Simulation summary

bare cubic TaN(100), distorted, surface Ta atom (bonded to 5 N, and to N of the adsorbate; 0.6 Å below the adsorbate-free surface's top heavy atom; one of 2 alike) beside intact adsorbed SiH2(NHtBu)2, coverage 0.65 per nm² / PBEsol ΔSCF on r2SCAN+rVV10 geometries (remark: its lab check passed, but had no case like this; the thin slab distorts; the surface is metastable, as it has a lower form; the slab is probably too thin, so it may be 0.4 eV off) / Ta 4f7/2 relative binding energy (substrate line set to zero): -0.27 eV